Calculated properties

r2SCAN+rVV10 gives the reaction [C6H4N3]* + Hf(NMe2)4 → NMe2* + [C6H4N3]Hf(NMe2)3 (Hf(NMe2)4 = tetrakis(dimethylamido)hafnium) at a full inhibitor layer of benzotriazole (bound by benzotriazole + OH* → C6H4N3* + H2O; 2.1 per nm²), less one molecule per cell, on amorphous SiO2 with 4.1 OH per nm² (1.45 nm² cell) (remark: not checked against measurements; an unconfirmed saddle; one patch of a glass that a learned potential made; the reference layer relaxed to a lower form; the slab has a lower form) an apparent activation energy relative to the separated reactants of -0.70 eV and a reaction barrier from the adsorbed state of 0.26 eV. r2SCAN+rVV10 gives the reaction Ru(EtCp)2 → C14H17Ru* + H* (by C-H scission; Ru(EtCp)2 = bis(ethylcyclopentadienyl)ruthenium) at a full inhibitor layer of trimethoxy(propyl)silane (bound by Si(nPr)(OMe)3 → SiC5H13O2* + CH2O* + ½ H2; 2.0 per nm²), less one molecule per cell, on bare (110) face of tungsten (1.48 nm² supercell) (remark: not checked against measurements; the reference layer relaxed to a lower form) an apparent activation energy relative to the separated reactants of -1.53 eV, a reaction barrier from the adsorbed state of 0.33 eV, a ΔE_TS, inhibited minus uninhibited surface, each at its best site of 2.49 eV and a reaction energy before product desorption, relative to the separated reactants of -2.64 eV. r2SCAN+rVV10 predicts that the reaction [C6H6N]* + Ru(PhEt)(Et-chd) → [C6H6N]Ru(PhEt)* + Et-chd (Ru(PhEt)(Et-chd) = (1-ethyl-1,4-cyclohexadiene)(ethylbenzene)ruthenium) at a full inhibitor layer of aniline (bound by aniline → C6H6N* + ½ H2; 1.9 per nm²) on bare (0001) face of ruthenium (1.57 nm² supercell) (remark: not checked against measurements; from a constrained structure, not a true saddle; the true top may be higher) has an apparent activation energy relative to the separated reactants of 0.45 eV and a reaction barrier from the adsorbed state of 1.60 eV. rev-vdW-DF2//r2SCAN+rVV10 predicts that the reaction O-H* + HfCp(NMe2)3 → O-Hf(C5H5)(NMe2)2* + HNMe2 (HfCp(NMe2)3 = (cyclopentadienyl)tris(dimethylamido)hafnium) at a full inhibitor layer of pivalic acid (bound by tBuCOOH + OH* → C5H9O2* + H2O; 3.3 per nm²), less one molecule per cell, on a-HfO2 (6.7 OH/nm²) (1.19 nm² supercell) (remark: not checked against measurements; one patch of a glass that a learned potential made) has an apparent activation energy relative to the separated reactants of 1.61 eV, a reaction barrier from the adsorbed state of 2.50 eV, a ΔE_TS, inhibited minus uninhibited surface, each at its best site of 3.01 eV, a reaction energy before product desorption, relative to the separated reactants of 0.45 eV and a ΔE_r for non-interacting reactants going to non-interacting products of 0.00 eV. rev-vdW-DF2//r2SCAN+rVV10 gives the reaction Mo(CO)6 → Mo(CO)5* + CO at a full inhibitor layer of 1,3-dimethylimidazol-2-ylidene (bound by IMe → IMe*; 0.9 per nm²) on amorphous Al2O3 with 7.2 OH per nm² (1.11 nm² cell) (remark: not checked against measurements; one patch of a glass that a learned potential made; the slab has a lower form) an apparent activation energy relative to the separated reactants of 0.41 eV, a reaction barrier from the adsorbed state of 1.10 eV, a reaction energy before product desorption, relative to the separated reactants of -0.18 eV and a ΔE_r for non-interacting reactants going to non-interacting products of -0.01 eV. optB88-vdW//r2SCAN+rVV10 predicts that the reaction [C2H3O2]* + WCl5 → Cl* + [C2H3O2]WCl4 at a full inhibitor layer of acetic acid (bound by AcOH + NH2* → C2H3O2* + NH3; 4.3 per nm²), less one molecule per cell, on amorphous Si3N4 with surface densities of 4.3 NH2 and 4.3 NH per nm² (1.16 nm² supercell) (remark: not checked against measurements; its edge-sharing tetrahedra may be unusually reactive; one patch of a glass that a learned potential made; the slab has a lower form) has an apparent activation energy relative to the separated reactants of 0.54 eV, a reaction barrier from the adsorbed state of 1.87 eV, a reaction energy before product desorption, relative to the separated reactants of -0.72 eV and a ΔE_r for non-interacting reactants going to non-interacting products of -0.16 eV. optB88-vdW//r2SCAN+rVV10 gives the reaction MoO2Cl2 → MoO2Cl* + Cl* at a full inhibitor layer of thiophene (bound by thiophene → C4H3S* + ½ H2; 3.9 per nm²) on clean TiN(100) (1.78 nm² supercell) (remark: not checked against measurements; an unconfirmed saddle; its electronic state is in doubt; other bonds change too) an apparent activation energy relative to the separated reactants of -1.75 eV and a ΔE_TS, inhibited minus uninhibited surface, each at its best site of 1.74 eV.